Simulation summary

Task: estimate the r2SCAN+rVV10 result for a single Cr adatom on Si(100)-(2×1):Cl (1 Cl per Si dimer atom) (remark: may depend on the cell and k-mesh).
Answer: shortest adatom–Cl bond length at the saddle point of the hop with the lowest activation energy 2.72 angstrom, transition-state height above the clean surface's topmost atom, for the lowest-barrier hop -2.15 angstrom, Bader charge at the transition state for the most favourable hop 0.87 e and absolute Hirshfeld spin moment of the adatom at the saddle point of the easiest hop 4.18 Bohr magnetons